Simulation summary

rubidium plutonium oxide (Rb2PuO4) (I4/mmm) | r2SCAN+U | net magnetic moment μ: 0.0 Bohr magnetons per atom
chromium molybdenum fluoride (Cr2MoF8) (C2/m) | r2SCAN+U | net magnetic moment μ: 0.4 Bohr magnetons per atom
GdS2H (P2_1/m) | r²SCAN | net magnetic moment μ: 0.0 Bohr magnetons per atom
intermetallic Sc4Mg3Pt (P4/mmm) | r²SCAN | net magnetic moment μ: 0.0 Bohr magnetons per atom